| Formula | Symmetry | System | Method | Remark | Δγ per 1% of sites (dilute random solution estimate) [mJ/m²] |
|---|---|---|---|---|---|
| rhenium (Re) | P6_3/mmc | Li on Re's site at the I2 stacking fault on (0001) | DFT (r2SCAN) | this method missed its lab check | -5.4 |